compound & case & theory & remark & result \\
\hline
amorphous InGaZnO4 of low density (5.24 g/cm³) & Ga atom (bonded to 4 O; 3.75 Å from the defect) at an O vacancy holding two H (charge 0; as two H on metals; the missing O was bonded to 2 Ga and 1 Zn; nearest metals Ga at 1.9 Å, Zn at 2.1 Å, Ga at 2.2 Å, In at 3.4 Å and Ga at 3.7 Å) & DFT (r2SCAN) & such values missed their lab check; a learned potential made the glass & gallium-71 quadrupolar coupling C_Q -15.8 MHz; EFG asymmetry parameter η 0.15 \\
amorphous-phase Ga2O3 & Ga atom (bonded to 4 O; 2.01 Å from the defect) at an O vacancy (charge +2; the missing O was bonded to 3 Ga; nearest metals Ga at 1.9 Å, Ga at 2.0 Å, Ga at 2.1 Å, Ga at 2.7 Å and Ga at 2.9 Å) & HSE06 on r2SCAN geometries & such values missed their lab check; a learned potential made the glass & gallium-71 quadrupolar coupling C_Q 8.0 MHz \\
amorphous 1:3:2 indium-gallium-zinc oxide & Ga atom (bonded to 5 O at 1.82 to 2.01 Å), defect-free, quenched sample 3 & r2SCAN with semicore states & such values missed their lab check; a learned potential made the glass & gallium-71 quadrupolar coupling C_Q -18.2 MHz \\
amorphous 1:2:1 indium-gallium-zinc oxide & Ga atom (bonded to 4 O; 2.49 Å from the defect) at interstitial H (charge +1; as a hydroxyl; nearest metals Zn at 2.3 Å, Ga at 2.5 Å, In at 2.7 Å, Zn at 2.8 Å and Ga at 3.0 Å) & LAK on r2SCAN geometries & such values missed their lab check; a learned potential made the glass; includes a lasting rearrangement of the glass & gallium-71 quadrupolar coupling C_Q 19.6 MHz \\
amorphous 1:1:2 indium-gallium-zinc oxide & Ga atom (bonded to 5 O; to 4 O without the defect; 2.50 Å from the defect) at interstitial H (charge -1; as a hydroxyl; nearest metals Zn at 2.3 Å, Zn at 2.3 Å, Ga at 2.5 Å, Ga at 2.8 Å and In at 3.0 Å) & HSE06 on r2SCAN geometries & such values missed their lab check; a learned potential made the glass; metals trap two of the electrons, and in HSE06 such forms are almost never as stable as charge +1 & gallium-71 quadrupolar coupling C_Q -10.4 MHz \\
amorphous 4:2:3 indium-gallium-zinc oxide & Ga atom (bonded to 4 O at 1.83 to 1.90 Å) (the higher in coupling of 2 such), defect-free, quenched sample 3 & r2SCAN with semicore states & such values missed their lab check; a learned potential made the glass; the sign means little, as η is near 1 & gallium-71 quadrupolar coupling C_Q 18.6 MHz \\
amorphous 4:1:1 indium-gallium-zinc oxide & Ga atom (bonded to 4 O at 1.81 to 1.88 Å) (the higher in coupling of 2 such), defect-free, quenched sample 2 & DFT (r2SCAN) & such values missed their lab check; a learned potential made the glass & gallium-71 quadrupolar coupling C_Q 14.4 MHz; EFG asymmetry parameter η 0.84 \\
amorphous 2:2:1 indium-gallium-zinc oxide & Ga atom (bonded to 4 O at 1.84 to 1.91 Å), defect-free, quenched sample 2 & r2SCAN with semicore states & such values missed their lab check; a learned potential made the glass & gallium-71 quadrupolar coupling C_Q 16.8 MHz \\
Ga-Zn-O in the amorphous phase (Ga:Zn at. ratio 5:1) & Ga atom (bonded to 4 O at 1.78 to 1.93 Å), defect-free, quenched sample 1 & r2SCAN with semicore states & such values missed their lab check; a learned potential made the glass & gallium-71 quadrupolar coupling C_Q 28.0 MHz \\
amorphous 1:4:1 indium-gallium-zinc oxide & Ga atom (bonded to 6 O at 1.92 to 2.04 Å), defect-free, quenched sample 2 & r2SCAN with semicore states & such values missed their lab check; a learned potential made the glass & gallium-71 quadrupolar coupling C_Q -7.3 MHz \\